## MgSrO₂ [P4/nmm]
G0W0+BSE results
n_BSE(589 nm): 1.925

## Ga₂ScYO₄Se₂ [I4mm]
PBEsol results
cell volume per atom: 16 A^3/atom

## CdI2-type ZrTe₂, uniaxial strain ∥ [112̄0]: +2%
LDA (VWN) results
DOS within ~0.2 eV of EF: 0.312 states/eV per atom
average Fermi velocity: 4.184 10⁵ m/s

## V₃NbC₄ [Pmmm]
vdW-DF2 results
cell volume per atom: 10 A^3/atom

## Ge₂SO₃ [Cm]
BEEF-vdW results
heat of formation: -1.1 eV per atom

## InRh₂Ta [Fm3̄m]
MACE-MPA-0 (machine-learned potential) results
remark: doubtful: the cell is unstable against strain in DFT
c11: 114.5 GPa
c12: 192.7 GPa
c44: 93.89 GPa

## Sb2CrO2S3 [I4/mmm]
SevenNet-0 (machine-learned potential) results
G_Hill: 32.66 GPa
modulus of elasticity (Hill average): 84.67 GPa
c11: 125.6 GPa
c12: 54.82 GPa
c13: 29.50 GPa
c33: 144.3 GPa

## cubic double perovskite NbAlSr₂O₆, uniaxial strain ∥ [110]: -0.8%
DD-PBE0 results
calculated lowest direct bandgap: 5.114 eV

## Mo2RuNi [P4/mmm]
PBEsol results
minimum optical phonon frequency ω_min at the Γ point (imaginary modes negative): 144.2 cm-1

## Rh₃YP [I4mm]
HSE06 results
calculated Eg: 0.0 eV

## SnSbAsO₆ [P312]
PBEsol results
c13: 63.79 GPa
c33: 117.3 GPa
c44: 37.24 GPa
Poisson's ratio (Voigt–Reuss–Hill average): 0.315
polycrystalline P-wave velocity: 5.538 km s⁻¹
polycrystalline shear wave velocity: 2.879 km s⁻¹

## ordered PbSe₀.₈Te₀.₂ [R3̄m], +2% (0001) biaxial strain
HSE06 results
minimum optical phonon frequency ω_min at the Γ point (imaginary modes negative): -32.75 cm-1

## IrLaPoO₆ [P312]
HSE06 results
calculated Eg: 1.2 eV

## Al₃NiCoIrZr₃ [P6̄]
TPSS results
cell volume per atom: 16 A^3/atom

## PbZrCa₂O₆ [R3]
WC results
cell volume per atom: 14 A^3/atom

## RbRhSe2 [R-3m]
MACE-MPA-0 (machine-learned potential) results
cell volume per atom: 25 A^3/atom